Computed values

r²SCAN run on orthorhombic ordered HfGa₀.₇₅Al₀.₂₅ in Pmm2, orthorhombic finished: energy of formation = -0.55 eV per atom
r2SCAN+rVV10 run on monoclinic ordered K₁.₅Li₀.₅NpS₃ in C2/m, monoclinic finished: electrons per atom (filled shells, K 3p) = 6.0, band centre from the valence band top (filled shells, K 3p) = -13.21 eV, electrons per atom (filled shells, Np 6d) = 2.3, electrons per atom (filled shells, Np 5f) = 3.9, band centre from the valence band top (filled shells, Np 5f) = -0.69 eV, electrons per atom (filled shells, S 3p) = 4.8
r²SCAN run on Sc5ZrAl3 in P63/mcm finished: nearest neighbours (Sc–Al) = 2.82 Å, nearest neighbours (Sc–Sc) = 3.07 Å, nearest neighbours (Zr–Zr) = 3.07 Å
r²SCAN run on orthorhombic Sc₅WRu₆ in Cmmm, orthorhombic finished: wavelength (dip in reflectance) = 410 nm, reflectance (dip in reflectance) = 48 %